First-principles data

PBEsol run on CuC3NH4I, neutral antisite nitrogen on the carbon sublattice (next to 1 H) in a sheet, 40-atom cell (remark: doubtful) finished: ionization energy = 3.97 eV